Simulation summary

| Crystal | Symmetry | Case | Theory | Remark | Result |
|---|---|---|---|---|---|
| LiPt7 | Fm-3m | - | PBEsol + Boltzmann transport | the same calculation in r2SCAN missed its lab check | resistivity due to electron-phonon scattering at 295 K 9.21 μΩ·cm; resistivity due to electron-phonon scattering at 373 K 11.7 μΩ·cm; resistivity due to electron-phonon scattering at 673 K 20.4 μΩ·cm |
| purple gold (AuAl2) | - | - | r2SCAN + Boltzmann transport with electron-phonon scattering | this method missed its lab check | resistivity due to electron-phonon scattering at 295 K 5.92 μΩ·cm; EMFP at 295 K (ρλ product / phonon-limited resistivity) 17.2 nm |
| 4H hexagonal Ag | - | - | r2SCAN + spin-orbit coupling + Boltzmann transport | - | ρph along the a axis at 295 K 1.96 μΩ·cm; electrical resistivity due to phonon scattering at 295 K, current along c 1.89 μΩ·cm; phonon-limited electrical resistivity at 295 K, averaged over directions 1.94 μΩ·cm |
| tetragonal Mo5Si3 | I4/mcm | - | r2SCAN + spin-orbit coupling + Boltzmann transport | the same calculation in r2SCAN missed its lab check; the mean free path is too short for Boltzmann transport to be reliable | ρph along the a axis at 295 K 41.2 μΩ·cm; electrical resistivity due to phonon scattering at 295 K, current along c 49.8 μΩ·cm; phonon-limited electrical resistivity at 295 K, averaged over directions 43.8 μΩ·cm |
| LaSn | Cmcm | axis convention c < a < b | PBEsol + Boltzmann transport with electron-phonon scattering | the same calculation in r2SCAN missed its lab check | ρph along the a axis at 295 K 152 μΩ·cm; phonon-limited electrical resistivity along b at 295 K 59.8 μΩ·cm; electrical resistivity due to phonon scattering at 295 K, current along c 28.9 μΩ·cm; electron-phonon resistivity ρe-ph at 295 K (inverse of the orientationally averaged conductivity) 51.8 μΩ·cm; EMFP at 295 K (ρλ product / phonon-limited resistivity) 4.60 nm |
| Heusler ScCu2In | Fm-3m | - | RPBE + Boltzmann transport | the same calculation in r2SCAN missed its lab check | resistivity due to electron-phonon scattering at 295 K 15.7 μΩ·cm; resistivity due to electron-phonon scattering at 373 K 19.9 μΩ·cm; resistivity due to electron-phonon scattering at 673 K 35.5 μΩ·cm |
| YRu2Si2 | I4/mmm | - | PBEsol + Boltzmann transport | the same calculation in r2SCAN missed its lab check | ρph along the a axis at 295 K 18.5 μΩ·cm; electrical resistivity due to phonon scattering at 295 K, current along c 10.5 μΩ·cm; phonon-limited electrical resistivity at 295 K, averaged over directions 14.7 μΩ·cm |
| ZrNiBi | F-43m | - | RPBE + Boltzmann transport with electron-phonon scattering | the same calculation in r2SCAN missed its lab check | resistivity due to electron-phonon scattering at 295 K 63.7 μΩ·cm; EMFP at 295 K (ρλ product / phonon-limited resistivity) 2.19 nm |
| LuSi | Cmcm | axis convention c < a < b | r2SCAN + Boltzmann transport with electron-phonon scattering | this method missed its lab check | ρph along the a axis at 295 K 51.0 μΩ·cm; phonon-limited electrical resistivity along b at 295 K 30.6 μΩ·cm; electrical resistivity due to phonon scattering at 295 K, current along c 9.27 μΩ·cm; electron-phonon resistivity ρe-ph at 295 K (inverse of the orientationally averaged conductivity) 18.7 μΩ·cm; EMFP at 295 K (ρλ product / phonon-limited resistivity) 9.11 nm |
| Heusler Rh2CuSn | Fm-3m | - | PBEsol + Boltzmann transport | the same calculation in r2SCAN missed its lab check | resistivity due to electron-phonon scattering at 295 K 4.75 μΩ·cm; resistivity due to electron-phonon scattering at 373 K 6.07 μΩ·cm; resistivity due to electron-phonon scattering at 673 K 10.9 μΩ·cm |
| NbO | Pm-3m | - | r2SCAN + Boltzmann transport with electron-phonon scattering | this method missed its lab check | resistivity due to electron-phonon scattering at 295 K 18.1 μΩ·cm; EMFP at 295 K (ρλ product / phonon-limited resistivity) 6.17 nm |
| cubic ReO3 | Pm-3m | - | PBEsol + Boltzmann transport with electron-phonon scattering | the same calculation in r2SCAN missed its lab check | resistivity due to electron-phonon scattering at 295 K 4.92 μΩ·cm; EMFP at 295 K (ρλ product / phonon-limited resistivity) 26.3 nm |
| HfCuGe2 | P4/nmm | - | r2SCAN + Boltzmann transport with electron-phonon scattering | this method missed its lab check | ρph along the a axis at 295 K 17.7 μΩ·cm; electrical resistivity due to phonon scattering at 295 K, current along c 36.0 μΩ·cm; electron-phonon resistivity ρe-ph at 295 K (inverse of the orientationally averaged conductivity) 21.3 μΩ·cm; EMFP at 295 K (ρλ product / phonon-limited resistivity) 6.35 nm |
| rock salt LaSe | Fm-3m | - | RPBE + Boltzmann transport with electron-phonon scattering | the same calculation in r2SCAN missed its lab check; without dispersion, so weakly bound layers or chains may lie too far apart | resistivity due to electron-phonon scattering at 295 K 25.4 μΩ·cm; EMFP at 295 K (ρλ product / phonon-limited resistivity) 4.92 nm |
| LiPt | P-6m2 | - | PBEsol + Boltzmann transport | the same calculation in r2SCAN missed its lab check | ρph along the a axis at 295 K 3.45 μΩ·cm; electrical resistivity due to phonon scattering at 295 K, current along c 11.0 μΩ·cm; phonon-limited electrical resistivity at 295 K, averaged over directions 4.48 μΩ·cm |
| cubic TaC | - | - | RPBE + Boltzmann transport with electron-phonon scattering | the same calculation in r2SCAN missed its lab check; the phonons aren't converged | resistivity due to electron-phonon scattering at 295 K 18.3 μΩ·cm; EMFP at 295 K (ρλ product / phonon-limited resistivity) 3.88 nm |
| LaNi | Cmcm | axes a < c < b | RPBE + Boltzmann transport with electron-phonon scattering | the same calculation in r2SCAN missed its lab check | ρph along the a axis at 295 K 31.2 μΩ·cm; phonon-limited electrical resistivity along b at 295 K 61.6 μΩ·cm; electrical resistivity due to phonon scattering at 295 K, current along c 24.5 μΩ·cm; electron-phonon resistivity ρe-ph at 295 K (inverse of the orientationally averaged conductivity) 33.7 μΩ·cm; EMFP at 295 K (ρλ product / phonon-limited resistivity) 3.61 nm |
| Pt2Al3 | P-3m1 | - | r2SCAN + Boltzmann transport with electron-phonon scattering | this method missed its lab check | ρph along the a axis at 295 K 5.03 μΩ·cm; electrical resistivity due to phonon scattering at 295 K, current along c 9.18 μΩ·cm; electron-phonon resistivity ρe-ph at 295 K (inverse of the orientationally averaged conductivity) 5.93 μΩ·cm; EMFP at 295 K (ρλ product / phonon-limited resistivity) 29.4 nm |
| NaTl-type LiCd | Fd-3m | - | PBEsol + Boltzmann transport with electron-phonon scattering | the same calculation in r2SCAN missed its lab check | resistivity due to electron-phonon scattering at 295 K 7.82 μΩ·cm; EMFP at 295 K (ρλ product / phonon-limited resistivity) 12.7 nm |
| L12 TiIr3 | Pm-3m | - | r2SCAN + Boltzmann transport | this method missed its lab check | resistivity due to electron-phonon scattering at 295 K 12.6 μΩ·cm; resistivity due to electron-phonon scattering at 373 K 16.1 μΩ·cm; resistivity due to electron-phonon scattering at 673 K 28.8 μΩ·cm |
| LaPd | Cmcm | - | RPBE + Boltzmann transport | the same calculation in r2SCAN missed its lab check | ρph along the a axis at 295 K 21.4 μΩ·cm; phonon-limited electrical resistivity along b at 295 K 26.6 μΩ·cm; electrical resistivity due to phonon scattering at 295 K, current along c 15.4 μΩ·cm; phonon-limited electrical resistivity at 295 K, averaged over directions 20.1 μΩ·cm |
| SrMg | Pm-3m | - | r2SCAN + Boltzmann transport with electron-phonon scattering | this method missed its lab check | resistivity due to electron-phonon scattering at 295 K 18.1 μΩ·cm; EMFP at 295 K (ρλ product / phonon-limited resistivity) 7.91 nm |
| LiRuGa2 | Fm-3m | - | r2SCAN + spin-orbit coupling + Boltzmann transport | the same calculation in r2SCAN missed its lab check | resistivity due to electron-phonon scattering at 295 K 23.8 μΩ·cm; resistivity due to electron-phonon scattering at 373 K 30.3 μΩ·cm; resistivity due to electron-phonon scattering at 673 K 54.9 μΩ·cm |
| HfNi3 | P63/mmc | - | r2SCAN + Boltzmann transport with electron-phonon scattering | this method missed its lab check | ρph along the a axis at 295 K 20.9 μΩ·cm; electrical resistivity due to phonon scattering at 295 K, current along c 13.3 μΩ·cm; electron-phonon resistivity ρe-ph at 295 K (inverse of the orientationally averaged conductivity) 17.5 μΩ·cm; EMFP at 295 K (ρλ product / phonon-limited resistivity) 22.2 nm |
| YNi2Si2 | I4/mmm | - | r2SCAN + spin-orbit coupling + Boltzmann transport | the same calculation in r2SCAN missed its lab check | ρph along the a axis at 295 K 21.1 μΩ·cm; electrical resistivity due to phonon scattering at 295 K, current along c 11.8 μΩ·cm; phonon-limited electrical resistivity at 295 K, averaged over directions 16.7 μΩ·cm |
| hcp Cd | - | - | PBEsol + Boltzmann transport with electron-phonon scattering | - | ρph along the a axis at 295 K 7.15 μΩ·cm; electrical resistivity due to phonon scattering at 295 K, current along c 9.49 μΩ·cm; electron-phonon resistivity ρe-ph at 295 K (inverse of the orientationally averaged conductivity) 7.79 μΩ·cm; EMFP at 295 K (ρλ product / phonon-limited resistivity) 15.5 nm |
| fluorite-type PtAl2 | Fm-3m | - | RPBE + Boltzmann transport with electron-phonon scattering | the same calculation in r2SCAN missed its lab check | resistivity due to electron-phonon scattering at 295 K 7.21 μΩ·cm; EMFP at 295 K (ρλ product / phonon-limited resistivity) 11.6 nm |
| delta-Ni2Al3 | P-3m1 | - | RPBE + Boltzmann transport | the same calculation in r2SCAN missed its lab check | ρph along the a axis at 295 K 5.16 μΩ·cm; electrical resistivity due to phonon scattering at 295 K, current along c 7.28 μΩ·cm; phonon-limited electrical resistivity at 295 K, averaged over directions 5.71 μΩ·cm |
| Pb | Fm-3m | - | PBEsol + Boltzmann transport | the lattice has imaginary phonons at 295 K in one or more functionals | resistivity due to electron-phonon scattering at 295 K 11.0 μΩ·cm; resistivity due to electron-phonon scattering at 373 K 13.9 μΩ·cm; resistivity due to electron-phonon scattering at 673 K 25.2 μΩ·cm |
| PdH | Fm-3m | - | PBEsol + Boltzmann transport with electron-phonon scattering | the same calculation in r2SCAN missed its lab check; the lattice has imaginary phonons at 295 K in one or more functionals; the phonons aren't converged | resistivity due to electron-phonon scattering at 295 K 39.1 μΩ·cm; EMFP at 295 K (ρλ product / phonon-limited resistivity) 2.23 nm |
| HgCd2 | I4/mmm | - | PBEsol + Boltzmann transport with electron-phonon scattering | the same calculation in r2SCAN missed its lab check | ρph along the a axis at 295 K 11.8 μΩ·cm; electrical resistivity due to phonon scattering at 295 K, current along c 10.2 μΩ·cm; electron-phonon resistivity ρe-ph at 295 K (inverse of the orientationally averaged conductivity) 11.2 μΩ·cm; EMFP at 295 K (ρλ product / phonon-limited resistivity) 9.43 nm |
| rutile IrO2 | - | - | RPBE + Boltzmann transport | the same calculation in r2SCAN missed its lab check | ρph along the a axis at 295 K 8.19 μΩ·cm; electrical resistivity due to phonon scattering at 295 K, current along c 13.4 μΩ·cm; phonon-limited electrical resistivity at 295 K, averaged over directions 9.41 μΩ·cm |